Calculated properties

formula; symmetry; system; functional; result
RbCdIrCl6; P312; -; DFT (r2SCAN); "cell parameter a 6.532 angstrom; cell length c 7.291 angstrom"
CdSn7O8; P4mm; Li incorporated on the Sn sublattice (site 1 of 7), on 1 of 14 sublattice sites; rVV10; ΔE_sub -0.62 eV